Simulation summary

Within r2SCAN+rVV10, the band of the twist of SiH2 bonded to C and Ge (mixed with the rock of CH3 bonded to Si; one mode per cell) at the reacting site after the step SiH3CH3(g) → SiH2CH3* + H* (at the two atoms of one dimer (bare Ge and bare Ge)) on Si(001)-(2×1) slab with the remaining surface sites passivated by hydrogen (2.4 nm² per periodic cell) (remark: the product may have lower forms) is found to have a share of the named motion in the band of 70 %. Within r2SCAN+rVV10, the band of the bend of NH bonded to Al and Hf (the higher in wavenumber of 2 such; one mode per cell) at the reacting site after the step N-H* + HfCl4 → N-HfCl3* + HCl on AlN(10-10) with 1 ML NH2 atop surface Al and 1 ML H atop surface N (one per site) (0.9 nm² per periodic cell) (remark: noisy force constants; the product may have lower forms) is found to have a share of the named motion in the band of 74 %. Within r2SCAN+rVV10, the band of the wag of NH2 bonded to Hf and Si (mixed with the twist of NH2 bonded to Hf and Si; the highest in wavenumber of 3 such; one mode per cell) at the reacting site before the step N-HfCl3* + NH3 → N-HfCl2(NH2)* + HCl (earlier: HfCl4 binds at N-H and loses Cl as HCl) on β-Si3N4(0001) with 6.0 NH2 and 6.0 NH per nm² (1.5 nm² cell) is found to have a share of the named motion in the band of 66 %. Within r2SCAN+rVV10, the band of the Mo-Cl stretch of Cl bonded to Mo (mixed with the skeletal bend at Mo bonded to three Cl and two O; one mode per cell) at the reacting site after the step O-H* + O-MoCl4* → (O)2MoCl3* + HCl (earlier: MoCl5 binds at O-H and loses Cl as HCl) on a-SiO2 with 4.1 surface OH sites per nm² (1.5 nm² per periodic cell) (remark: one small patch, and a learned potential made the glass; the product may have lower forms; less sure, as it couples to atoms that were held) is found to have a share of the named motion in the band of 72 %. Within r2SCAN+rVV10, the band of the skeletal bend at C bonded to Mo and O (mixed with the skeletal bend at Mo bonded to five C and O; the 2nd highest in wavenumber of 3 such; one mode per cell) at the reacting site after the step Mo(CO)6 → Mo(CO)5* + CO on hydroxyl-terminated monoclinic HfO2(-111) with 2.3 terminal and 2.3 bridged OH per nm² (1.3 nm² per periodic cell) (remark: the product may have lower forms) is found to have a share of the named motion in the band of 40 %. The band of the skeletal bend at CH bonded to two C and Hf (the lower in wavenumber of 2 such; one mode per cell) at the reacting site after the step O-H* + Hf(MeCp)2Me(OMe) → O-Hf(MeCp)2(OMe)* + CH4 on hydroxylated α-Al2O3(0001), with 15.3 bridging OH per nm² (1.4 nm² cell) was studied in r2SCAN+rVV10 (remark: the product may have lower forms), where its share of the named motion in the band equals 69 %. The band of the torsion of OH bonded to Ga (mixed with the Ga-O stretch of OH2 bonded to Ga; the 3rd highest in wavenumber of 4 such; 2 modes per cell) on (0001) surface of GaN with three quarters of the outermost gallium atoms bonded to OH and the remainder to H2O (1.0 nm² per periodic cell) was studied in r2SCAN+rVV10 (remark: the slab has an unscreened polarization field), where its share of the named motion in the band equals 58 %. Within r2SCAN+rVV10, the band of the bend of SiH bonded to three C (mixed with the motion of the slab's own bonds; skeletal bend at C bonded to four Si; the 3rd highest in wavenumber of 3 such; one mode per cell) at the reacting site after the step SiH4(g) → SiH3* + H* (at two bonded surface atoms (bare Si and bare C)) on SiC(11-20) (4H polytype, otherwise H-capped) (1.1 nm² per periodic cell) (remark: the product may have lower forms; less sure, as it couples to atoms that were held) is found to have a share of the named motion in the band of 25 %. Within r2SCAN+rVV10, the band of the wag of SH2 bonded to Zn (mixed with the bend of SH bonded to Zn; rock of SH2 bonded to Zn; the higher in wavenumber of 2 such; one mode per cell) on mixed adlayer of H2S, SH and H on sphalerite-structure ZnS(110), formed by adsorbing one molecule per top-layer Zn and dissociating a third of the molecules (1.2 nm² per periodic cell) is found to have a share of the named motion in the band of 50 %. The band of the skeletal bend at Mo bonded to Cl and three O (the higher in wavenumber of 2 such; one mode per cell) at the reacting site after the step O-H* + MoO2Cl2 → O-MoO2Cl* + HCl on Ge(100)-(2×1), with one OH and one H on each dimer, and every OH on the same side of the row (1.3 nm² cell) was studied in r2SCAN+rVV10 (remark: the product may have lower forms), where its share of the named motion in the band equals 76 %. Within r2SCAN+rVV10, the band of the twist of SiH2 bonded to two Si (mixed with the wag of SiH2 bonded to two Si; rock of SiH3 bonded to Si; one mode per cell) at the reacting site after the step Si2H6(g) → Si2H5* + H* (at the two atoms of one dimer (bare Si and bare Si)) on clean Si0.25Ge0.75(001)-2×1 (2.5 nm² per periodic cell) (remark: the product may have lower forms) is found to have a share of the named motion in the band of 39 %. Within r2SCAN+rVV10, the band of the skeletal bend at Mo bonded to Cl, two O and Si (mixed with the Mo-Cl stretch of Cl bonded to Mo; one mode per cell) at the reacting site after the step Si-H* + MoO2Cl2 → Si-MoO2Cl* + HCl on hydrogen-covered (100) face of Si0.5Ge0.5 (2×1 phase, one H bound to each dimer atom) (1.2 nm² per periodic cell) (remark: one random arrangement of the alloy; the product may have lower forms) is found to have a share of the named motion in the band of 65 %. Within r2SCAN+rVV10, the band of the bend of CH bonded to two C and Ru (the 6th highest in wavenumber of 7 such; 2 modes per cell) at the reacting site after the step aniline → NHPh* + H* (aniline dissociates at a bond to H) on bare Ru(0001) (1.0 nm² cell) (remark: the product may have lower forms) is found to have a share of the named motion in the band of 74 %.